DFT results

diamond cubic elemental silicon, substitutional tantalum, charge -1, spin 1, about Td symmetry, nucleus: Si with 4 Si at 2.35 to 2.36 Å, 7.72 Å from the atom with the most spin, mean of 12 alike
functional: HSE06
remark: the isotropic part lacks core polarization
²⁹Si principal hyperfine coupling constant (smallest in magnitude): -1.30 MHz
²⁹Si hyperfine parameter A2 (principal values ordered by magnitude): -1.45 MHz
²⁹Si A-tensor eigenvalue of greatest magnitude: -1.53 MHz

α-quartz silicon dioxide, magnesium-carbon pair (Mg_Si–C_O), charge 0, spin 1, about C1 symmetry, nucleus: Si with 4 O at 1.59 to 1.69 Å, 2.75 Å from the atom with the most spin
functional: HSE06
remark: the ground state is unsure; the isotropic part lacks core polarization
²⁹Si principal hyperfine coupling constant (smallest in magnitude): -22.1 MHz
²⁹Si hyperfine parameter A2 (principal values ordered by magnitude): -23.2 MHz
²⁹Si A-tensor eigenvalue of greatest magnitude: -28.2 MHz

beta-trisilicon tetranitride, nitrogen self-interstitial, charge -2, spin 1/2, about C1 symmetry, nucleus: Si with 4 N at 1.70 to 1.76 Å, 2.89 Å from the atom with the most spin
functional: HSE06
remark: this charge is never the stable one; the isotropic part lacks core polarization
²⁹Si principal hyperfine coupling constant (smallest in magnitude): 4.77 MHz
²⁹Si hyperfine parameter A2 (principal values ordered by magnitude): 6.11 MHz
²⁹Si A-tensor eigenvalue of greatest magnitude: 6.81 MHz